Simulation summary

Calculations on Ag2CdGeTeS3 in Cm with r²SCAN+rVV10 yield a total magnetic moment per atom of 0.00 μB/atom.
With r2SCAN, we obtain for monoclinic Rh<sub>2</sub>Al<sub>9</sub> in #14 a total magnetic moment per atom of 0.00 μB/atom.
Calculations on orthorhombic Mg<sub>7</sub>Sn<sub>3</sub>O<sub>2</sub> in #65 with r2SCAN yield a total magnetic moment per atom of 0.00 μB/atom.
With r²SCAN+U, we obtain for V2SiO4 in Fd-3m a total magnetic moment per atom of 0.00 μB/atom.
Calculations on cubic AgGaCr<sub>4</sub>S<sub>8</sub> in #216 with r2SCAN yield a total magnetic moment per atom of 0.00 μB/atom.
With r2SCAN, we obtain for cubic Sc<sub>12</sub>Co<sub>6</sub>In in #204 a total magnetic moment per atom of 0.05 μB/atom.
With r²SCAN+rVV10, we obtain for trigonal dysprosium oxysulfide in #164 (remark: 4f moments left out) a total magnetic moment per atom of 0.00 μB/atom.
Calculations on tetragonal MgAl<sub>2</sub>SiN<sub>4</sub> in #121 with r2SCAN yield a total magnetic moment per atom of 0.00 μB/atom.
With HSE06+D3, we obtain for LaGaSe2 in Pmc21 a total magnetic moment per atom of 0.00 μB/atom.
Calculations on α-alumina with HSE06 yield a total magnetic moment per atom of 0.00 μB/atom.
Calculations on rhombohedral Sc<sub>2</sub>Zr<sub>5</sub>O<sub>13</sub> in #146 with PBEsol yield a total magnetic moment per atom of 0.00 μB/atom.
Calculations on orthorhombic TlCuZrSe<sub>3</sub> in #63 with r2SCAN yield a total magnetic moment per atom of 0.00 μB/atom.
With r2SCAN, we obtain for Sc3AsTe2 in R-3m a total magnetic moment per atom of 0.00 μB/atom.
With r2SCAN, we obtain for cubic Co<sub>3</sub>PdN in #221 a total magnetic moment per atom of 1.13 μB/atom.
Calculations on h-gallium telluride with HSE06+D3 yield a total magnetic moment per atom of 0.00 μB/atom.
With r²SCAN+rVV10, we obtain for 6H-rubidium magnesium fluoride a total magnetic moment per atom of 0.00 μB/atom.